amorphous SiO2 with 4.1 OH per nm², reaction O-H* + RuO4 → O-RuO3(OH)* at a full inhibitor layer of methanesulfonic acid (bound by MeSO3H + OH* → CH3SO3* + H2O; 3.4 per nm²), less one molecule per cell,, 1.45 nm² cell, gas at 10 Pa
functional: transition-state theory on ωB97M-V//r²SCAN+rVV10
remark: not checked against measurements; one patch of a glass that a learned potential made; the slab has a lower form; with estimated vibrations
log10 of the rate constant from the adsorbed state in s⁻¹ at 250 °C: -3.4